N8Sc5Ti3 (R-3m, no. 166), indium substitutional on scandium (In_Sc) (site 1 of 3), 10% In-doped by PBEsol+DMFT → largest local d moment surviving at long times in the paramagnet 0.069 Bohr magnetons, max. d-shell μ_inst 1.374 Bohr magnetons
AlO5ScTi (Cmc2_1, no. 36), sulfur substitutional on oxygen (S_O) (site 4 of 5), site fraction 1/30 by PBEsol → energy of substitution 3.8 eV
TiNi2Cu (P4/mmm), Pt substituting for Ni, 25% Pt by r2SCAN-L → DOS within ~0.4 eV of EF 0.497 states/eV per atom
Pt2ScY (Fm-3m, no. 225) by PBEsol → bulk modulus K 134 GPa
GeSi3W2 (P2_1/m, no. 11), neutral germanium vacancy (V_Ge), supercell of 24 atoms by r2SCAN+SOC → DOS within ~0.4 eV of EF 0.330 states/eV per atom
Hf2In5 (P4/mbm, no. 127) by optB86b-vdW (remark: doubtful: it includes the strain energy of another functional's geometry) → ΔHf -0.2 eV atom⁻¹
Bi2FeO6Ti (R3, no. 146), neutral bismuth vacancy (V_Bi) (site 1 of 2), supercell of 30 atoms by r2SCAN+rVV10 → net magnetic moment of the simulation cell (spin only) 15 Bohr magnetons, maximum site-projected spin moment 4.019 Bohr magnetons
B2NbO6Sr (R-3, no. 148), neutral oxygen vacancy (V_O), pure-element reservoirs, 30-atom supercell by HSE06 (remark: doubtful: it includes the strain energy of another functional's geometry) → formation energy E_f 5.2 eV
AlC2Nb2W (P6_3mc, no. 186), tin substitutional on aluminum (Sn_Al), site fraction 1/8 by r2SCAN+rVV10 → DOS within ~0.4 eV of EF 0.405 states/eV per atom
InLaNi (P31m, no. 157), magnesium substitutional on indium (Mg_In), site fraction 1/9 by r2SCAN → DOS within ~0.4 eV of EF 0.695 states/eV per atom
AlLa2O6Sc (P2_1/c, no. 14) by B3LYP → calculated largest Eg near the Fermi energy 6.345 eV, calculated energy separation between the highest filled and lowest empty states 6.345 eV
titanium monosulphide (I4_1md, no. 109), (110) surface, 11.3 Å slab by HISS → calculated bandgap 0.7 eV
Mg2ScTi3S8 (R-3m), As substituting for S (next to 1 Mg and 3 Ti), 1 in 16 by r2SCAN (remark: doubtful: the average over energy may be far from the value at the Fermi level itself, and can even change the other way) → DOS within ~0.4 eV of EF 0.638 states/eV per atom
Ni4AuAl3 (P4/mmm), In substituting for Al (site 1 of 3), 1 in 12 by r2SCAN → lattice parameter along the a axis 3.949 Å, c-axis lattice parameter 6.414 Å, ⟨d⟩ from the doped site to its 8 NNs 2.538 Å, atomic volume change ΔΩ/Ω0 1.905 %
MgCuSb (Pnma), Pd substituting for Cu, 1 in 8 by r2SCAN → lattice parameter along the a axis 7.378 Å, cell length b 4.265 Å, c-axis lattice parameter 7.487 Å, ⟨d⟩ from the doped site to its 9 NNs 2.764 Å, atomic volume change ΔΩ/Ω0 0.524 %
double perovskite La2LiO6Re, neutral oxygen vacancy (V_O) (site 2 of 3), supercell of 40 atoms by MS0 → net magnetic moment of the simulation cell (spin only) 8 Bohr magnetons, maximum site-projected spin moment 2.083 Bohr magnetons
In3Sc2 (P4/m, no. 83), (100) surface, 10.6 Å slab by LDA → calculated bandgap 0.0 eV
Li9NS3 (Pm-3m, no. 221) by B1WC → calculated largest Eg near the Fermi energy 3.454 eV, calculated energy separation between the highest filled and lowest empty states 3.454 eV
MgAg8Sn2 (C2/m), (110) surface, 11.8 Å film by vdW-DF2 (remark: doubtful: it includes the strain energy of another functional's geometry) → surface energy γ 0.6 J/m2
HgS2Sn (P-3m1, no. 164), (11-20) surface, 7.3 Å slab by TM → ionisation energy 5.0 eV
AuV2 (C2/m, no. 12) by PBEsol → cell volume per atom 14 Å³/atom
CNb2S MAX phase (P6_3/mmc, no. 194), selenium substitutional on sulfur (Se_S), site fraction 1/8 by PBEsol → DOS within ~0.4 eV of EF 0.449 states/eV per atom
Fr2H2Pt (I4/mmm, no. 139), (100) surface, 8.8 Å slab by PBEsol → surface energy γ 0.4 J/m2
hexagonal delafossite CuO2Sc by HSE06 → calculated largest Eg near the Fermi energy 3.718 eV, calculated energy separation between the highest filled and lowest empty states 3.718 eV [measured: CuO2Sc (phase not stated): band gap = 3.5 eV]
titanium(II) telluride (Pnma, no. 62), (110) surface, 9.7 Å slab by r2SCAN → WF 4.1 eV
ClLiO2 (P4_2/ncm, no. 138), two-dimensional crystal, 2L by rev-vdW-DF2 → E_vac − E_CBM 2.5 eV
Au2InSn (R3m, no. 160), (11-20) surface, 4.0 Å slab by HISS → calculated bandgap 0.0 eV
Zr3Ta4C7 (C2/m), Sc substituting for Zr (site 1 of 2), 1 in 9 by r2SCAN+SOC → DOS within ~0.4 eV of EF 0.243 states/eV per atom
Al3CoRu2 (P4/nmm, no. 129), neutral ruthenium antisite on the aluminum site (Ru_Al) (8-fold site), pure-element reservoirs, 24-atom supercell by r2SCAN+rVV10 → formation energy E_f 2.1 eV
H4PdRb2 (P4_2/mnm, no. 136), (100) surface, 14.5 Å slab by HISS → calculated minimum vertical band gap 4.559 eV
ZrSn3TeS7 (Pm) by HSE06+D3(BJ) → DOS within ~0.4 eV of EF 0.086 states/eV per atom
pentatitanium trisilicide (P6_3/mcm, no. 193), silver substitutional on silicon (Ag_Si), site fraction 1/12 by r2SCAN → DOS within ~0.4 eV of EF 0.701 states/eV per atom